Computed values

| formula | space group | case | theory | result |
|---|---|---|---|---|
| stannite Cu2ZnGeS4 | I-42m | Ga substituting for Ge, 1 in 5 | r2SCAN meta-GGA | lattice constant a 5.278 angstrom; c 10.64 angstrom; average nearest-neighbor distance at the 4-coordinate dopant site 2.285 angstrom; per-atom volume change ΔV/V$_0$ 0.055 % |
| Pd$_3$MgO$_6$ | Cmmm | - | r2SCAN meta-GGA | lattice constant a 7.090 angstrom; b 9.878 angstrom; c 3.130 angstrom |